First-principles data

H_i in a-In-Zn-O (In:Zn = 1:3), averaged over 3 sites with In1Zn1 surroundings; HSE06 hybrid DFT (remark: a learned potential made the glass; not checked against measurements; in r2SCAN it would probably ionise first at some sites; a larger cell would probably lower r2SCAN's barrier at some sites); lowest Em for one H jump from metal to metal, charge -1 0.91 eV
H_i defect in amorphous In-Ga-Zn oxide, cation ratio In:Ga:Zn = 1:2:1, mean over 6 sites with 2 Ga around the hydroxyl's O; HSE06 hybrid DFT (remark: a learned potential made the glass; not checked against measurements); lowest single-hop barrier, charge +1, proton hopping to another O 0.80 eV